Crystal & Symmetry & Case & Theory & Computed band gap E$_{g}$ [eV] \\
\hline
Pd$_{7}$In & I4/mmm & [100] axis strained uniaxially by +1% & HSE06 & 0.00 \\